Computed values

[HSE06 + spin-orbit coupling] AgInGeTe4 (I-4, no. 82), holes: max. power factor/τ (T = 300 K) = 5.5 ×10¹⁰ W/(m K² s), max. power factor/τ (T = 600 K) = 18 ×10¹⁰ W/(m K² s), max. power factor/τ (T = 900 K) = 35 ×10¹⁰ W/(m K² s)